Compound; Space group; Case; Theory; (ρλ)_c [10⁻¹⁶ Ω m²]
Ga2Cu2ZrSc; P-6m2; at the lattice parameters of YZrCu2Ga2; PBEsol; 11.73
ZnAu2Cu; P4mm; -; PBEsol; 9.707
Nb2TiCN2; I4/mmm; -; r²SCAN; 54.93
Al4Ni; R-3m; -; BEEF-vdW; 7.435
AgLiZr; P4/nmm; -; r²SCAN; 22.35
NbPdAl; P63/mmc; on the lattice of NbPdGa; PBEsol; 5.324
AgNiTe; P4/nmm; -; r²SCAN; 18.00
SrMgHfPt2; I-4m2; -; r²SCAN; 23.64
Cu2MgPd3; P-3m1; at the lattice parameters of Pd3AgCu2; r²SCAN; 13.01
PdSn3Ba; I4mm; -; r²SCAN; 26.06
TiZn2Sb; P4/mmm; -; r²SCAN; 10.58
iridium dioxide (IrO2); P42/mnm; -; r²SCAN; 15.68
ScSbTe; P4/nmm; at the lattice parameters of ScSbSe; r²SCAN; 78.37
AuZn; R-3m; superlattice period 2 + 2; r²SCAN; 13.21
PdAg; I41/amd; -; PBEsol; 18.41
WHf5; P4/mmm; -; r²SCAN; 20.25
AlPd2TiSr; I-4m2; at the lattice parameters of SrScPd2Al; r²SCAN; 34.87
Cu2ScCaGe2; P-3m1; -; r²SCAN; 24.72
Zn2AgY3; P4/mmm; -; r²SCAN; 16.52
ScCuSn; P63mc; -; r²SCAN; 101.4
HfPt2Zn; P4/mmm; -; r²SCAN; 5.428
PtAu2Sc3; P4/mmm; -; r²SCAN; 15.99
AuSn2In; I4/mmm; on the lattice of AuAg2In; r²SCAN; 6.257
LaPtGa; P63/mmc; -; PBEsol; 12.01